Simulation summary

HSE12s run on 1T-NbS2 (space group P-3m1) finished: density of states N(E) averaged over approximately E_F ± 0.4 eV = 0.461 states/eV per atom
rMS-RPBEl run on Au2In2Sb (space group P-3m1) finished: density of states N(E) averaged over approximately E_F ± 0.4 eV = 0.388 states/eV per atom
HSE06 run on hcp Ta (space group P63/mmc) finished: density of states N(E) averaged over approximately E_F ± 0.4 eV = 1.066 states/eV per atom
r2SCAN run on Ta2AsP (space group Imm2), 3 + 3 superlattice finished: density of states N(E) averaged over approximately E_F ± 0.4 eV = 0.179 states/eV per atom
LDA run on Ti2Rh (space group C2/m) finished: density of states N(E) averaged over approximately E_F ± 0.4 eV = 1.066 states/eV per atom
PBEsol run on Ti2MoRu4Ag (space group P4/mmm) finished: density of states N(E) averaged over approximately E_F ± 0.4 eV = 0.676 states/eV per atom
AM05 run on LiLaCu2P2 (space group P-3m1) finished: density of states N(E) averaged over approximately E_F ± 0.4 eV = 0.111 states/eV per atom
LDA run on BaSrMg2Si2 (space group P4mm) finished: density of states N(E) averaged over approximately E_F ± 0.4 eV = 0.185 states/eV per atom
PBEsol run on HfZrNi2Au2Si4 (space group P-4m2), 1 + 1 superlattice finished: density of states N(E) averaged over approximately E_F ± 0.4 eV = 0.373 states/eV per atom, G_Hill = 58.77 GPa, E_Hill = 158.4 GPa, Poisson's ratio (Voigt–Reuss–Hill average) = 0.348, speed of sound (longitudinal, polycrystalline) = 5.039 km/s, polycrystalline shear wave velocity = 2.436 km/s
PBEsol run on Sc2Ag2Cu2InGa (space group P-4m2), 2 + 2 superlattice finished: density of states N(E) averaged over approximately E_F ± 0.4 eV = 0.371 states/eV per atom
BEEF-vdW run on Ca3Zn (space group P4/mmm) finished: density of states N(E) averaged over approximately E_F ± 0.4 eV = 0.952 states/eV per atom
r2SCAN run on ZrTiPt2Ni2Cd2 (space group P-4m2), 1/1 superlattice finished: density of states N(E) averaged over approximately E_F ± 0.4 eV = 0.649 states/eV per atom
HSE06 run on Hf2Zr2RuRh3 (space group Amm2), 1/1 superlattice finished: density of states N(E) averaged over approximately E_F ± 0.4 eV = 0.325 states/eV per atom
optB88-vdW run on Ca2Pd4SnGeSi2 (space group P4mm), 2/2 superlattice finished: density of states N(E) averaged over approximately E_F ± 0.4 eV = 0.505 states/eV per atom
PBEsol run on Ti3Sn (space group Pm-3n) finished: density of states N(E) averaged over approximately E_F ± 0.4 eV = 1.500 states/eV per atom
MS1 run on Mn3Co (space group P-6m2) finished: density of states N(E) averaged over approximately E_F ± 0.4 eV = 1.173 states/eV per atom
LDA run on Hf4S2Se5Te (space group P3m1) finished: density of states N(E) averaged over approximately E_F ± 0.4 eV = 0.196 states/eV per atom
LDA run on Fe2Pt2NiAuCu2 (space group P-4m2), 1 + 1 superlattice finished: density of states N(E) averaged over approximately E_F ± 0.4 eV = 0.679 states/eV per atom, spin polarisation in the vicinity of the Fermi level = -59.40 %, maximum spin magnetic moment on a single atom = 3.002 Bohr magnetons
HSE06 run on A15 Nb3Rh finished: density of states N(E) averaged over approximately E_F ± 0.4 eV = 0.560 states/eV per atom
TASK run on VCrN (space group P31m), 1/1 superlattice finished: density of states N(E) averaged over approximately E_F ± 0.4 eV = 0.838 states/eV per atom
WC run on lutetium monogermanide (LuGe) (space group Cmcm) finished: density of states N(E) averaged over approximately E_F ± 0.4 eV = 0.451 states/eV per atom
MS2 run on 2H-metallic silver finished: density of states N(E) averaged over approximately E_F ± 0.4 eV = 0.280 states/eV per atom
LDA run on BaIrS2 (space group Cmcm) finished: density of states N(E) averaged over approximately E_F ± 0.4 eV = 0.519 states/eV per atom
PBEsol run on MgCoNiIn (space group F-43m) finished: density of states N(E) averaged over approximately E_F ± 0.4 eV = 0.670 states/eV per atom, spin polarisation in the vicinity of the Fermi level = -3.61 %, maximum spin magnetic moment on a single atom = 0.259 Bohr magnetons
r2SCAN+rVV10 run on TiNi2Si2 (space group I4/mmm) finished: density of states N(E) averaged over approximately E_F ± 0.4 eV = 0.652 states/eV per atom
BEEF-vdW run on Ca2Co3Pb (space group R-3m) finished: density of states N(E) averaged over approximately E_F ± 0.4 eV = 1.051 states/eV per atom, spin polarisation in the vicinity of the Fermi level = -54.15 %, maximum spin magnetic moment on a single atom = 1.335 Bohr magnetons
r2SCAN run on TaNbIr6 (space group P-3m1), 2/2 superlattice finished: density of states N(E) averaged over approximately E_F ± 0.4 eV = 0.379 states/eV per atom
r2SCAN run on Ru6Co4CuNi (space group P3m1), 2/2 superlattice finished: density of states N(E) averaged over approximately E_F ± 0.4 eV = 0.823 states/eV per atom, spin polarisation in the vicinity of the Fermi level = -30.60 %, maximum spin magnetic moment on a single atom = 1.947 Bohr magnetons
r2SCAN run on AgAu (space group Pmma), 1/1 superlattice finished: density of states N(E) averaged over approximately E_F ± 0.4 eV = 0.270 states/eV per atom, G_Hill = 29.73 GPa, E_Hill = 82.68 GPa, Poisson's ratio (Voigt–Reuss–Hill average) = 0.391, speed of sound (longitudinal, polycrystalline) = 3.375 km/s, polycrystalline shear wave velocity = 1.430 km/s
r2SCAN run on Zr6Al2BC (space group R-3m), 2/2 superlattice (remark: doubtful: the average over energy may be far from the value at the Fermi level itself, and can even change the other way) finished: density of states N(E) averaged over approximately E_F ± 0.4 eV = 0.457 states/eV per atom
HSE06 run on Ru3AsP (space group P3m1), 1 + 1 superlattice finished: density of states N(E) averaged over approximately E_F ± 0.4 eV = 0.380 states/eV per atom
r2SCAN+D3(BJ) run on argentic fluoride (AgF2) (space group Immm) finished: density of states N(E) averaged over approximately E_F ± 0.4 eV = 0.569 states/eV per atom